Calculations on cubic HfSe2 (Pa-3, No. 205) with optB88-vdW yield a VRH shear modulus G of 35.54 GPa, a VRH Young's modulus of 94.12 GPa and an energy difference ΔE with respect to the octahedral 1T phase of 312.4 meV per atom.

With SevenNet-0 (machine-learned potential), we obtain for orthorhombic MnCoNi2 (Pmmm, No. 47) a VRH shear modulus G of 46.17 GPa and a VRH Young's modulus of 124.0 GPa.

Calculations on trigonal CdCu5O6 (P3m1, No. 156) with MACE-MPA-0 (machine-learned potential) yield a VRH shear modulus G of 14.51 GPa, a VRH Young's modulus of 41.79 GPa, an elastic stiffness coefficient c11 of 140.4 GPa, an elastic stiffness coefficient c12 of 117.0 GPa, an elastic stiffness coefficient c13 of 93.64 GPa and an elastic stiffness coefficient c33 of 152.0 GPa.

Calculations on WZ AlAs with GFN1-xTB (tight binding) yield a VRH shear modulus G of 27.40 GPa, a VRH Young's modulus of 72.36 GPa, an elastic stiffness coefficient c11 of 106.0 GPa, an elastic stiffness coefficient c12 of 54.21 GPa, an elastic stiffness coefficient c13 of 37.53 GPa and an elastic stiffness coefficient c33 of 134.3 GPa. In experiments on AlAs (F-43m), the shear modulus is 42.4 GPa and the Young's modulus is 116 GPa.